An In atom (bonded to 5 O; 3.79 Å from the defect) at an O vacancy holding two H (charge 0; as two H on metals; the missing O was bonded to 1 In and 2 Ga; nearest metals Ga at 2.0 Å, Ga at 2.0 Å, In at 2.4 Å, Zn at 2.9 Å and Zn at 3.0 Å) in non-crystalline InGaZnO₄ was studied in r2SCAN (remark: not checked against measurements; a learned potential made the glass; with the core hole its sign may differ), where its In 1s XPS binding energy shift (initial-state approximation) referenced to the mean of all In sites in the defect-free film equals 0.03 eV and its In 1s binding energy shift in the initial-state approximation, relative to the same atom without the defect equals -0.23 eV.